Computed values

[r2SCAN+rVV10 with HSE06 band edges] alpha-GeTe, tellurium on the germanium site (remark: further charges may be stable): number of unpaired electrons per defect of charge +2 = 0.00, number of unpaired electrons per defect of charge +1 = 1, number of unpaired electrons per defect of charge 0 = 0.00
[r2SCAN with HSE06 band edges] SrGaAlS4 in P4/nbm, silicon dopant on a gallium site (remark: further charges may be stable): number of unpaired electrons per defect of charge +1 = 0.00, number of unpaired electrons per defect of charge 0 = 1